Computed values

gaseous MoF4Cl2⁻, doublet, anion of: dichlorotetrafluoromolybdenum; ωB97X-D3(BJ); Hirshfeld charge on the Mo atom 0.79 e; least positive Hirshfeld charge on one F atom -0.31 e; most positive Hirshfeld charge on one F atom -0.25 e; Hirshfeld charge on each Cl atom -0.34 e; Hirshfeld spin population on the Mo atom 0.79; lowest Hirshfeld spin population on one F atom -0.01
gaseous MoO2(NMe2), name: (dimethylamido)dioxomolybdenum; ωB97X-D3(BJ); Hirshfeld charge on the Mo atom 0.81 e; Hirshfeld charge on each O atom -0.40 e; Hirshfeld charge on the dimethylamido ligand -0.01 e; Hirshfeld spin population on the Mo atom 0.96; Hirshfeld spin population on each O atom 0.02; Hirshfeld spin population on the dimethylamido ligand 0.00